{"compound": "cubic Sc4PtAl", "space_group": "F-43m, no. 216", "method": "G₀W₀@r²SCAN", "G0W0 electron lifetime at 2 eV [fs]": 3.4, "G₀W₀ IMFP for 2 eV electrons [nm]": 0.3, "G₀W₀ IMFP for 5 eV electrons [nm]": 0.1, "quasihole lifetime at 2 eV from one-shot GW [fs]": 2.6, "hole IMFP at 2 eV (G0W0) [nm]": 0.5}